Calculated properties

r²SCAN gives monoclinic TaCo$_{4}$Ge$_{4}$ (P2$_{1}$) a cell volume per atom of 14 Å3/atom. r²SCAN predicts that tetragonal Mg$_{2}$ZrCr (P4/nmm) has a cell volume per atom of 20 Å3/atom.